Calculated properties

formula  symmetry  theory  average volume per atom [Å³/atom]
Pb5CdSn2Se8  Cm  DFT (r2SCAN)  28.2
C6H18Si2Te  C2/c  r²SCAN+D3(BJ)  10.7